Compound	Symmetry	System	Functional	Specific surface energy [J m-2]
CaPbZn	P63mc	(10-10) face, 12.2 Å film	r²SCAN	1.05